Compound, System, Method, Remark, Fermi-contact hyperfine coupling a for silicon-29 [MHz], Anisotropic part b of the silicon-29 hyperfine interaction (where A∥ = a + 2b) [MHz]
4H-SiC, "complex formed by Be replacing Si and Sc replacing Si, 4H polytype, charge 0, spin 1/2, on the quasi-cubic site of Si and the quasi-cubic site of Si, about C1 symmetry, nucleus: Si with 4 C at 1.85 to 1.90 Å, 4.01 Å from the atom with the most spin, mean of 2 alike", r2SCAN on HSE06 geometries, the isotropic part lacks core polarization, -14.0, -1.54